{"formula": "MgCaSi2P4", "sg": "I-4", "xc": "HSE", "calculated smallest valence-to-conduction band gap at the same k-point [eV]": 1.761, "hole effective mass (harmonic mean over directions) [m₀]": 0.466}
{"formula": "rhombohedral GaLaO3", "case": "gallium-site chromium (Cr_Ga), substitution level 1/8", "xc": "HSE", "cell parameter a [Å]": 5.526, "cell length c [Å]": 13.31, "average bond length at the dopant site (6 nearest neighbors) [Å]": 1.975, "per-atom volume change ΔV/V0 [%]": -0.080}
{"formula": "MnCaF6", "sg": "P312", "xc": "PBE0-1/3", "calculated maximum gap around the Fermi energy [eV]": 7.428, "calculated highest occupied to lowest unoccupied eigenvalue gap [eV]": 7.428, "highest spin moment of any atom [Bohr magnetons]": 2.705}
{"formula": "VIr4Ga3", "sg": "C2/m", "case": "Hg substituting for Ga (next to 8 Ir and 4 V), 1 in 12", "xc": "LDA", "remark": "doubtful: it includes the strain energy of another functional's geometry", "substitution energy E_sub [eV]": 1.6}